DFT results

| formula | symmetry | system | functional | remark | result | expt. |
|---|---|---|---|---|---|---|
| B20 RhSi | No. 198 | neutral rhodium vacancy (V(Rh)), supercell of 32 atoms | GGA-PBE | - | calculated gap between the highest occupied and lowest unoccupied levels 0.000 eV | - |
| Ti4CN | C2/m | (100) surface, 4.5 Å film | GGA-PBE | - | surface energy per unit area 1.83 J/m^2 | - |
| Cd2MgTeS2 | No. 9 | - | PBE+D3(BJ) | doubtful: it includes the strain energy of another functional's geometry | enthalpy of mixing ΔH_mix from the Imm2 end members MgCd2S3 and MgCd2Te3 8.377 meV/atom | - |
| Sn2Si3CGe4 | No. 44 | - | optB86b-vdW | - | mean density of states in a window of roughly ±0.4 eV centred on E_F 0.145 states/eV per atom | - |
| ordered Sn0.5Ge0.5Te (11-20) surface | No. 160 | 10.7 Å slab | GGA-PBEsol | - | electron affinity χ 4.21 eV | - |
| GeSi3C3Sn | No. 156 | - | DFT-LDA | - | mean density of states in a window of roughly ±0.4 eV centred on E_F 0.136 states/eV per atom | - |
| B20 MnSi | P213 | (001) surface, 4.5 Å film | GGA-PBE | - | work function φ 4.37 eV | - |
| marcasite-type FeP2 (010) surface | No. 58 | 16.9 Å slab | HSEsol | doubtful | electron affinity χ 4.89 eV | - |
| Hf2ZrMoC4 | C2/m | (010) surface, 6.5 Å film | GGA-PBEsol | - | calculated band-gap energy 0.00 eV | - |
| PdAu | P4/nmm | (100) surface, 8.6 Å film | GGA-PBE | - | calculated band-gap energy 0.00 eV | - |
| Pb3S2Se (10-10) surface | No. 164 | 7.3 Å slab | GGA-PBEsol | - | IP 5.12 eV | - |
| Sr4Pd8As4BiSbP2 | No. 107 | - | GGA-PBE | - | volume 21.1 Å3/atom | - |
| PbSb2Te4 | No. 166 | 2D sheet, 2 monolayers | HSE06 hybrid DFT | - | calculated min. direct gap 0.648 eV | - |
| SnZnCdGeO6 | No. 146 | antimony replacing tin (Sb(Sn)), substituted fraction x = 1/4 | GGA-PBE | - | a-axis length 5.329 Å; c 15.58 Å; mean distance between the dopant and its 6 nearest neighbours 2.053 Å; lattice volume change on a per-atom basis 0.700 % | - |
| Al3Mg6BS12 | No. 6 | - | PBE+D3(BJ) | doubtful: it includes the strain energy of another functional's geometry | E_f -1.27 eV per atom | - |
| Al2Ga5InP6Sb2 | No. 6 | - | AM05 | - | volume 23.3 Å3/atom | - |
| HfGeSiN4 | No. 11 | - | GGA-PBE | - | mass per unit volume 5.996 g/cc; mean distance to the closest neighbouring atom 1.824 Å; a-axis length 8.074 Å; lattice parameter b 3.138 Å; c 8.156 Å; interaxial angle β in the conventional cell 116.0 deg | - |
| ordered MoS1.25Te0.75 | No. 156 | - | HSEsol | - | calculated gap between the highest occupied and lowest unoccupied levels 0.144 eV | - |
| Ni3Sn4 | C2/m | (001) surface, 15.0 Å film | GGA-PBEsol | - | work function φ 4.38 eV | - |
| Ca4Mg3PbGe4 | P-43m | - | r2SCAN meta-GGA | - | mean density of states in a window of roughly ±0.4 eV centred on E_F 0.268 states/eV per atom; enthalpy of mixing ΔH_mix from the F-43m end members CaMgGe and CaPbGe 19.66 meV/atom | - |
| BiSnSr2P2 | No. 99 | - | PET-OMat-S (machine-learned potential) | - | single-crystal elastic constant C44 12.28 GPa | - |
| GeSb2Se2Te2 | R3m | neutral Ge vacancy, 28-atom cell, from the pure elements | SevenNet-l3i5 (machine-learned potential) | doubtful: it includes the strain energy of another functional's geometry | formation enthalpy 0.88 eV | - |
| PbYPS | - | (110)-oriented film, ca. 12 Å thick, in the ordered crystal's own setting, outermost Y sites occupied by Bi | revPBE | - | work function φ 3.44 eV | - |
| Ti2SrBaO6 | No. 160 | - | DFT-LDA | - | calculated band-gap energy 2.08 eV | Ba0.5Sr0.5TiO3 (alloy, Pm-3m): optical gap = 3.05 eV (film, spin-coated at 5500 rpm on Si, annealed at 850 C, Tauc plot from reflectance) |